Computed values

formula & case & theory & smallest bonded Si–Co distance [Å] & longest Si–Co bond length [Å] & shortest Si-Si bond distance [Å] & maximum Si–Si bond length [Å] & Si–N bond length to the adsorbate [Å] \\
\hline
clean CoSi$_2$(111) surface with Si–Co–Si trilayer termination & surface Si atom (bonded to 3 Co and 2 Si, and to N of the adsorbate; 0.1 Å above the adsorbate-free surface's top heavy atom) beside intact adsorbed Al(NMe2)3, surface coverage 0.91 nm⁻² & r²SCAN+rVV10 & 2.29 & 2.31 & 2.58 & 2.62 & 1.91 \\